First-principles data

## InGaZnO4 in a low-density amorphous state at 5.24 g/cm³, O atom (neighbours Zn at 1.98 Å (which has 4 O), Zn at 2.04 Å (4 O), In at 2.16 Å (4 O), In at 2.17 Å (5 O); 3.47 Å from the defect) at an O vacancy holding one H (charge -1; as H on metal; the missing O was bonded to 1 In, 1 Ga and 1 Zn; nearest metals Ga at 1.7 Å, Zn at 1.9 Å, Zn at 2.9 Å, In at 3.2 Å and In at 3.6 Å)
r2SCAN ΔSCF results
remark: not checked against measurements; a learned potential made the glass; it may ionize in a larger cell; metals trap two of the electrons, and in HSE06 such forms are almost never as stable as charge +1; without the cell's charged background, about 0.2 eV higher per unit of positive charge
O 1s core-level binding energy shift relative to the O average in the defect-free film: -1.00 eV